Formula & Case & Theory & Remark & Arrhenius desorption activation energy of the intact molecule at 400 °C [eV] & log10 of the pre-exponential factor for molecular desorption in s⁻¹ at 400 °C & log10 k$_{des}$ (k$_{des}$ in s⁻¹) for desorption of the intact molecule at 250 °C & log10 k$_{des}$ (k$_{des}$ in s⁻¹) for desorption of the intact molecule at 400 °C & log10 k$_{des}$ (k$_{des}$ in s⁻¹) for desorption of the intact molecule at 550 °C \\
\hline
bare W(110) & MoO2Cl2 adsorbed on a full inhibitor layer of acetic acid (bound by AcOH → C2H3O2* + ½ H2; 7.4 per nm²), 1.48 nm² cell & transition-state theory on r²SCAN+rVV10 & not checked against measurements; the adsorbed precursor is ionized, so this holds only at about one per cell; with estimated vibrations & 0.68 & 16.4 & 9.8 & 11.3 & 12.2 \\